According to r²SCAN, F_O in low-density a-InGaZnO4 (5.53 g/cm³) (charge -1, as a fluoride ion, with two electrons trapped near it, with F bonded to Zn at 2.02 Å, In at 2.22 Å) (remark: a learned potential made the glass; in a larger cell the conduction band may take its electrons) has a highest local vibrational mode frequency of the defect (harmonic, frozen host) of 331 cm-1 and a net Bader charge of that fluorine atom of -0.81 e.